Simulation summary

ordered MgS0.5Se0.5(110) surface [I-42d], 10.2 Å thick layer
functional: PBEsol
theoretical energy band gap: 2.86 eV

intermetallic CaLa5(110) surface [P4/mmm], 5.1 Å thick layer
functional: HSE06
theoretical energy band gap: 0.00 eV

lead tin telluride PbSn5Te6 [C2/m], (010) surface plane, 20.1 Å thick layer
functional: HSE06
theoretical energy band gap: 0.35 eV

indium titanium oxide In2Ti2O7 [C2/m], (110) surface plane, 15.6 Å thick layer
functional: HSE06
theoretical energy band gap: 4.53 eV

ordered CsCl0.75Br0.25(100) surface [I4/mmm], 10.5 Å thick layer
functional: revTPSS
theoretical energy band gap: 4.76 eV

intermetallic Hf3In [P6_3/mmc]
functional: PBEsol
theoretical energy band gap: 0.00 eV

CaRuP, (100) film, about 12 Å thick (on the ordered crystal's own axes)
functional: PBEsol
theoretical energy band gap: 0.00 eV

Mo4S5Se2Te [Pm], sheet, 2 layers thick
functional: LDA
theoretical energy band gap: 1.04 eV